Simulation summary

[vdW-DF-C09] TiAl6 (C2/m), neutral Al vacancy (next to 12 Al), 56-atom cell: density of states within about 0.4 eV of the Fermi level = 0.640 states/eV per atom